Simulation summary

r2SCAN+D3(BJ) run on C2H5O3Re (P2_1/c), pressure: 3 GPa finished: CBM effective mass = 3.26 m₀
DFT-PBEsol run on CdMg2Te4Zn (Cm) finished: CBM effective mass = 0.11 m₀
DFT-HSE06 run on AsRuS (P2_1), cell parameters taken from RuAsSe (remark: doubtful) finished: CBM effective mass = 2.46 m₀
BLYP+D3 run on NaLiZnS2 (P3m1), +1.5% biaxial strain in the (0001) plane, other dimensions held finished: CBM effective mass = 0.20 m₀
DFT-r2SCAN run on SrMgYTaO6 (F-43m) (remark: doubtful: two programs disagree under PBEsol) finished: CBM effective mass = 0.93 m₀
optB88-vdW+U run on Au2HgSSe3Si (Cm) finished: CBM effective mass = 0.37 m₀
DFT-PBEsol run on Cu2KRb3Sb2 (Pm), -3.6% uniaxial deformation along [100] finished: CBM effective mass = 0.44 m₀
r2SCAN+D3(BJ) run on C6H3F3 (C2/c), pressure: 2 GPa finished: CBM effective mass = 2.72 m₀
DFT-PBEsol run on CuPN2 (I-42d), +1.6% biaxial strain in the (100) plane finished: CBM effective mass = 0.41 m₀
rSCAN run on Hg3PbS4 (P-43m) finished: CBM effective mass = 0.47 m₀
DFT-r2SCAN run on O8Si3Te (C2), cell parameters taken from TeSe3O8 finished: CBM effective mass = 1.75 m₀
rVV10 run on C9H8BrNO2 (P-1), pressure: 6 GPa (remark: doubtful) finished: CBM effective mass = 3.46 m₀
TM run on Ba2SiS4 (Ama2), on the lattice of Sr2SiS4 finished: CBM effective mass = 0.91 m₀
DFT-PBEsol run on HfIn2MgO6 (R-3) finished: CBM effective mass = 0.32 m₀
DFT-HSE06 run on CuI4Li3 (Amm2) finished: CBM effective mass = 0.29 m₀
DFT-PBEsol run on Ca2GeSe8SnSr4 (C2/m), [001]–[010] shear strain: +3.6% (remark: doubtful) finished: CBM effective mass = 0.29 m₀
TASK run on AgF4Y (P4/mmm) finished: CBM effective mass = 0.69 m₀
HISS run on C14H8Se2 (Pbca), pressure: 1 GPa finished: CBM effective mass = 1.82 m₀
DFT-r2SCAN run on Cs3Na2Cl3IBr (I-4m2), on the lattice of Cs3Ag2Cl3IBr finished: CBM effective mass = 0.42 m₀
r2SCAN+D4 run on beta-acetonitrile (C2H3N) (Cmc2_1) finished: CBM effective mass = 1.22 m₀
DFT-r2SCAN run on Mg3O8Si2Sn (C2/m) finished: CBM effective mass = 2.16 m₀
DFT-r2SCAN run on chalcopyrite copper aluminum ditelluride, +1.5% isotropic strain within the (001) plane finished: CBM effective mass = 0.14 m₀
DFT-r2SCAN run on O11Sb2SrTa2 (Cm) finished: CBM effective mass = 0.52 m₀
DFT-r2SCAN run on BTe3O3F15 (P63/m), +3% biaxial strain in the (0001) plane finished: CBM effective mass = 1.24 m₀